Calculated properties

* In2Ga3AsBi4 (R3m), on the lattice of In2Al3AsBi4: DFT-r2SCAN (remark: without LO-TO splitting) top zone-centre optical mode 203 cm⁻¹
* SnBa<sub>2</sub>Te<sub>3</sub> (P-3m1, no. 164): DFT-r2SCAN (remark: without LO-TO splitting) top zone-centre optical mode 127 cm⁻¹